Computed values

1. Y2Sc2BiTe3 (No. 65): r2SCAN formation energy -1.30 eV per atom